{"formula": "Na5Ce3O8", "sg": "R-3m", "xc": "r2SCAN+U", "formation energy per atom [eV atom⁻¹]": -2.76}
{"formula": "V10Ge6N", "sg": "P-31m", "xc": "r2SCAN", "formation energy per atom [eV atom⁻¹]": -0.55}
{"formula": "Ba4AgIn2", "sg": "I4/mmm", "xc": "r2SCAN", "formation energy per atom [eV atom⁻¹]": -0.36}
{"formula": "TlV(SO4)2", "sg": "R-3", "xc": "r2SCAN+U", "formation energy per atom [eV atom⁻¹]": -1.78}
{"formula": "MnCoAl5", "sg": "P4/mmm", "xc": "r2SCAN", "formation energy per atom [eV atom⁻¹]": -0.28}
{"formula": "Y2AuAl", "sg": "Amm2", "xc": "r2SCAN", "formation energy per atom [eV atom⁻¹]": -0.69}
{"formula": "NaCd2AlS4", "sg": "I-42m", "xc": "r2SCAN", "formation energy per atom [eV atom⁻¹]": -1.11}
{"formula": "Y2Cu2Sb", "sg": "P4/mbm", "xc": "r2SCAN", "formation energy per atom [eV atom⁻¹]": -0.58}
{"formula": "CrAgAu6", "sg": "P4/mmm", "xc": "r2SCAN", "formation energy per atom [eV atom⁻¹]": -0.06}
{"formula": "Y2Pt3Al9", "sg": "C2/c", "xc": "r2SCAN", "formation energy per atom [eV atom⁻¹]": -0.91}
{"formula": "Ca3La2Pd4", "sg": "P21/c", "xc": "r2SCAN", "formation energy per atom [eV atom⁻¹]": -0.71}
{"formula": "Ag(C8H6ON4S)(PF6)", "sg": "Cm", "xc": "r2SCAN+rVV10", "formation energy per atom [eV atom⁻¹]": -0.71}
{"formula": "C22H22MnN8O6S2", "sg": "P-1", "xc": "r2SCAN+rVV10", "formation energy per atom [eV atom⁻¹]": -0.26}
{"formula": "RbPdH", "sg": "Cmcm", "xc": "r2SCAN", "formation energy per atom [eV atom⁻¹]": -0.26}
{"formula": "CsTlRu2O8", "sg": "C2/m", "xc": "r2SCAN", "formation energy per atom [eV atom⁻¹]": -1.03}
{"formula": "K3DySi2O7", "sg": "P63/mcm", "xc": "r2SCAN", "formation energy per atom [eV atom⁻¹]": -2.95}
{"formula": "Hf4Zn2In5", "sg": "P2/m", "xc": "r2SCAN", "formation energy per atom [eV atom⁻¹]": -0.26}
{"formula": "Sc6In5Ga", "sg": "Cmmm", "xc": "r2SCAN", "formation energy per atom [eV atom⁻¹]": -0.56}
{"formula": "Cs3Nb2Cl9", "sg": "P63/mmc", "xc": "r2SCAN+rVV10", "formation energy per atom [eV atom⁻¹]": -2.01}
{"formula": "LiInSnF6", "sg": "P-31c", "xc": "r2SCAN", "formation energy per atom [eV atom⁻¹]": -2.71}
{"formula": "Y3Ag2Ge4", "sg": "C2/m", "xc": "r2SCAN", "formation energy per atom [eV atom⁻¹]": -0.65}
{"formula": "KLiCoCl4", "sg": "P21/m", "xc": "r2SCAN+U+rVV10", "formation energy per atom [eV atom⁻¹]": -1.64}
{"formula": "HfNi6Al", "sg": "P4/mmm", "xc": "r2SCAN", "formation energy per atom [eV atom⁻¹]": -0.46}
{"formula": "La2MnGe3", "sg": "Fmmm", "xc": "r2SCAN", "formation energy per atom [eV atom⁻¹]": -0.73}